formula & symmetry & system & method & remark & result \\
\hline
ZrCoGa & P-62m & (11-21) slab & r²SCAN & on the CoGa side of (11−21), O next to Zr, H to Co and Zr & r2SCAN H2O* dissociation barrier 0.50 eV; DFT-r2SCAN energy of side-by-side H2O dissociation products -2.23 eV; DFT-r2SCAN transition-state energy for bond cleavage in H2O -0.551 eV \\
Ga8AsP7Se32 & I222 & (100) surface & r2SCAN+rVV10 & - & E_surf 0.45 J/m2 \\
RhSnS & Pbca & (100) surface & r²SCAN & - & E_surf 1.11 J/m2 \\
BiOS & Cmce & (111) slab & r2SCAN+rVV10 & - & E_surf 0.55 J/m2 \\